Task: estimate the optB88-vdW result for Co4Ge3Ti (space group I4/mmm) (remark: doubtful: it includes the strain energy of another functional's geometry).
Answer: heat of formation -0.22 eV atom⁻¹

Task: estimate the HSE06 result for AuNi2Sn (space group P4/mmm).
Answer: heat of formation -0.11 eV atom⁻¹

Q: What does PBEsol give for O4PtSr2 (space group Cmmm)?
A: The heat of formation is -1.96 eV atom⁻¹.

Q: What does r2SCAN+D3(BJ)-ATM give for NaAlH4 (space group Cmcm)?
A: The heat of formation is -0.20 eV atom⁻¹.
In the lab, NaAlH4 (I41/a) shows a formation enthalpy of -114 kJ/mol (298.15 K).

Task: estimate the r2SCAN+D3(BJ) result for InScO3 (space group R3c).
Answer: heat of formation -2.86 eV atom⁻¹

Task: estimate the r2SCAN result for GeO4Ti (space group Cmmm).
Answer: heat of formation -2.60 eV atom⁻¹

Task: estimate the PET-OMat-S (machine-learned potential) result for AlNi7 (space group I4/mmm).
Answer: heat of formation -0.21 eV atom⁻¹

Task: estimate the RPA@r2SCAN result for O6Si2Zr (space group C2/m).
Answer: heat of formation -3.14 eV atom⁻¹

Task: estimate the PBEsol result for Ge2Rh (space group Fm-3m).
Answer: heat of formation -0.35 eV atom⁻¹

Q: What does LDA give for In6ScZr (space group P4/mmm)?
A: The heat of formation is -0.35 eV atom⁻¹.

Q: What does PBEsol give for Ag2HfSeTe2 (space group Cmc2_1)?
A: The heat of formation is -0.45 eV atom⁻¹.

Task: estimate the LDA result for Al4Ir2Ti (space group R-3m) (remark: doubtful: it includes the strain energy of another functional's geometry).
Answer: heat of formation -0.82 eV atom⁻¹